Calculated properties

compound	space group	theory	perceptual lightness L*	a* (CIELAB colour)	yellowness (b*)	chroma C*
CaAg₈Zn₄	I4/mmm	DFT (r2SCAN)	92	-1	2	2
ScHf₄Se₈	R-3m	DFT (r2SCAN)	61	-11	-8	14
Ca₅MgPd₆	Immm	DFT (r2SCAN)	83	8	12	14
CaZn₂GaGe	Imm2	DFT (r2SCAN)	78	-2	-7	7
Ti3GaH	Pm-3m	DFT (r2SCAN)	78	-3	4	5
Mg₄Pt₂In₃	C2/m	DFT (r2SCAN)	84	1	3	3
NiPt4Zn5	P4/mmm	DFT (r2SCAN)	81	0.00	6	6
ScTi₂NiCu₂Al₃	Amm2	DFT (r2SCAN)	78	2	5	5
CuScZrSe₄	Imma	DFT (r2SCAN)	71	-5	13	14
Zr₃S	I-4	DFT (r2SCAN)	80	0.00	2	2
Zr₂AuP	R-3m	DFT (r2SCAN)	73	2	3	4
Nb₂MnCo₉	P4/mmm	DFT (r2SCAN)	83	0.00	-1	1
Ca5Ag2In	I4/mcm	DFT (r2SCAN)	86	0.00	1	1
Mg5InGa2	Imm2	DFT (r2SCAN)	92	-1	0.00	1
Ca₆Bi₂ON	Fm-3m	DFT (r2SCAN)	55	-3	-14	15
Mg2Ni3As	P63/mmc	DFT (r2SCAN)	77	-2	0.00	2
Y₂Ni₄Ge₃P	P4mm	DFT (r2SCAN)	71	1	2	2
Ru₂ZrGa	P4/mmm	DFT (r2SCAN)	73	-3	-3	4
Y3Mg3PtCuAu	P-6	DFT (r2SCAN)	83	-2	5	6
Zr2TiInO	P4/mmm	DFT (r2SCAN)	80	-2	4	4
Eu₂AsI	R-3m	r2SCAN+rVV10	56	0.00	-2	2
HfZrCSe	P-6m2	DFT (r2SCAN)	73	4	11	11
Nb₂P	Pnma	DFT (r2SCAN)	79	-1	3	3
SrCo3Si2	P6/mmm	DFT (r2SCAN)	76	-3	14	14
TaTeS	P2₁/m	r2SCAN+rVV10	64	2	3	4
LaRh₃C	Pm-3m	DFT (r2SCAN)	77	-6	11	12
Ru3Ir5	Pmm2	DFT (r2SCAN)	85	-1	-3	3
HfRhIrSn	F-43m	DFT (r2SCAN)	70	2	-3	4
Ta₂Ir₃B₅	Imm2	DFT (r2SCAN)	78	0.00	1	1
BaSrMg₂	P4/mmm	DFT (r2SCAN)	79	-5	0.00	5
Tm3Ru	Pnma	DFT (r2SCAN)	77	0.00	0.00	0.00
Hf2Ni2P3	C2/m	DFT (r2SCAN)	74	1	2	3